Computed values

cubic CaPd3Rh4O12 in Im-3 by hybrid DFT (HSE06) => theoretical band gap 0.00 eV
tetragonal Gd2GeWO8 in I-4 by DFT (r2SCAN) => mean atoms-in-molecules (AIM) basin volume for Gd 13.7 Å^3, mean atoms-in-molecules (AIM) basin volume for Ge 7.3 Å^3, mean atoms-in-molecules (AIM) basin volume for W 9.7 Å^3, mean atoms-in-molecules (AIM) basin volume for O 13.0 Å^3
tetragonal Ca2Rh4ZnAs3 in P-4m2 by DFT (r2SCAN) => Ca 3d partial density of states at the Fermi level per eV per Ca atom 0.35, Rh 4d partial density of states at the Fermi level per eV per Rh atom 0.53, Zn 3d partial density of states at the Fermi level per eV per Zn atom 0.014, As 4s partial density of states at the Fermi level per eV per As atom 0.033, As 4p partial density of states at the Fermi level per eV per As atom 0.46
orthorhombic perovskite CsCaI3 by r²SCAN+rVV10 => elastic constant C44 7.9 GPa, elastic constant C55 11.2 GPa, elastic constant C66 8.8 GPa
orthorhombic Sc4NS2 in Cmmm by DFT (r2SCAN) => free-carrier plasma energy without interband screening 3.02 eV, minimum Drude plasma frequency over polarization directions 1.94 eV, energy of the lowest plasmon mode 12.84 eV, plasmonic quality factor −ε_1/ε_2 at 633 nm 0.16, solar absorptance at zero transmittance 49 %, daylight transmission at 10 nm thickness 44 %
orthorhombic GdRuC2 in Cmcm by DFT (r2SCAN) => modulus of the ruthenium nuclear quadrupole coupling e²Qq/h 95.9 MHz, highest-frequency Ru NQR line 26.1 MHz, V_zz at the C nucleus -2.55 ×10²¹ V/m², η of the EFG at C 0.53
NpRu2RhB2 in Cmmm by DFT (r2SCAN) => Rh 4d PDOS per atom integrated over occupied states 8.1, rhodium 4d band centre (filled states only, Fermi level at zero) -3.19 eV, B 2p PDOS per atom integrated over occupied states 2.3, boron 2p band centre (filled states only, Fermi level at zero) -4.08 eV
Cs3KBi2O5 in Cm by hybrid DFT (HSE06) => theoretical band gap 3.82 eV
GdCu2Zn3 in P6/mmm by DFT (r2SCAN) => ω_p 5.17 eV, r.m.s. Fermi speed 6.01 ×10⁵ m/s, ρ·λ 12.0 ×10⁻¹⁶ Ω m², plasma frequency along the direction where it is lowest 4.78 eV, largest principal value of ω_p 5.86 eV, figure of merit ρλ along the optimal transport axis 9.67 ×10⁻¹⁶ Ω m²
tetragonal ScMg2 in I41/amd by DFT (r2SCAN) => mean atoms-in-molecules (AIM) basin volume for Sc 20.9 Å^3, mean atoms-in-molecules (AIM) basin volume for Mg 24.4 Å^3
Sc6Ru7Al16 in Fm-3m, 99Ru Mössbauer spectrum by DFT (r2SCAN) => mean IS (vs. metallic Ru) -0.16 mm/s
monoclinic La8InGa2 in C2/m by DFT (r2SCAN) => volume-normalized absorption cross section of a small nanosphere in water (400–700 nm) 15 μm²/μm³, volume-normalized absorption cross section of a small nanosphere in water (700–1350 nm) 4.0 μm²/μm³